GGA-PBEsol gives KNaTl2O2 [Cm] an aggregate shear-wave velocity VS of 1.391 km s⁻¹ and a Debye temperature ΘD from the average sound velocity of 165.7 K.